In experiments on CdO (Fm-3m), the optical gap is 2.3 eV (undoped). Within PBE0, zinc blende CdO is found to have a calculated energy band gap of 1.48 eV.

Within DFT-PBEsol, Fe₅Co₆Pt₂Ni in P4mm (uniaxially strained by +3% along [110]) is found to have a magnetic moment of 1.80 μ_B/atom.